Computed values

compound, symmetry, theory, crystallographic density D_x [g/cm3], signed distance to the hull of all other phases (positive above) [meV per atom], cohesive energy per atom [eV atom⁻¹], DOS(E_F) [per eV per atom]
YPtAs, P6₃/mmc, GGA-PBE, 9.72, -35, 5.46, 0.237